- Cs2BaSn2S4 (C2/m), (010)-oriented surface, d_slab = 4.1 Å: LDA CBM depth below vacuum 2.75 eV
- Sc3AuO6 (P-1), (100) surface, 6.4 Å film: PBEsol CBM depth below vacuum 3.70 eV
- BaN6 (P2_1/m), (010)-oriented surface, d_slab = 10.8 Å: rev-vdW-DF2 CBM depth below vacuum 1.69 eV
- CaBi2O6 (P-31m), (11-20) surface, 8.3 Å film: r²SCAN CBM depth below vacuum 6.29 eV
- La2PdO2 (I4/mmm), (100) surface, 3.9 Å film: AM05 CBM depth below vacuum 1.97 eV
- CuMoO4-III (P-1), (010)-oriented surface, d_slab = 4.8 Å: PBEsol (remark: not the ground state; doubtful) CBM depth below vacuum 6.39 eV
- ordered Hg0.75Zn0.25Te (I-42m), (100)-oriented surface, d_slab = 16.0 Å: GAM CBM depth below vacuum 4.24 eV
- Cd2HgS2Te (I-4m2), (100) surface, 10.8 Å film: vdW-DF3-opt1 CBM depth below vacuum 4.79 eV
- CuPt-ordered In0.5Ga0.5Sb, (11-20)-oriented surface, d_slab = 4.5 Å: LDA CBM depth below vacuum 4.01 eV
- Si3Ge2Sn (Cm), (010)-oriented surface, slab thickness 4.0 Å, H-passivated: sX-LDA CBM depth below vacuum 3.03 eV
- ordered Sr0.5Ca0.5O (P4/mmm), (110)-oriented surface, d_slab = 7.4 Å: LDA CBM depth below vacuum 0.36 eV
- CuHgO2 (C2/m), (010)-oriented surface, d_slab = 4.5 Å: HSE12 (remark: doubtful: this k-mesh is coarse for a metal) CBM depth below vacuum 4.43 eV
- Rb2CdFCl3 (Immm), (010) surface, 12.9 Å film: r²SCAN CBM depth below vacuum 2.46 eV
- HfSnPtS6, freestanding sheet: WC CBM depth below vacuum 5.11 eV
- ordered In0.8Ga0.2P0.8As0.2 (Imm2), (100)-oriented surface, d_slab = 4.1 Å: r²SCAN CBM depth below vacuum 3.88 eV
- Cd2GeSe4 (I-42m), (101)-oriented surface, d_slab = 10.5 Å: PBEsol CBM depth below vacuum 4.21 eV
- AuAsO4 (I-4), (100)-oriented surface, d_slab = 9.0 Å: LDA CBM depth below vacuum 6.47 eV
- Li2SnF6 (P4_2/mnm), (001)-oriented surface, d_slab = 4.6 Å: PBEsol CBM depth below vacuum 3.11 eV
- NaAgF2 (C2/m), (100) surface, 8.2 Å film: PBEsol CBM depth below vacuum 3.76 eV
- Mg2SnSiP4 (I-4), (100) surface, 5.8 Å film: r²SCAN+rVV10 CBM depth below vacuum 3.89 eV
- ordered LaP0.8As0.2 (Immm), (010)-oriented surface, d_slab = 12.0 Å: HSE06 CBM depth below vacuum 3.73 eV
- Hg2ZnSTe2 (I-4m2), (100) surface, 6.5 Å film: HSEsol CBM depth below vacuum 4.09 eV
- ordered MoS0.5Se0.5Te (C2/m), freestanding sheet, 1-layer slab: r²SCAN+D3(BJ) (remark: doubtful) CBM depth below vacuum 4.60 eV
- NaTaN2 (I-42d), (110)-oriented surface, d_slab = 11.3 Å: HSE06 CBM depth below vacuum 2.45 eV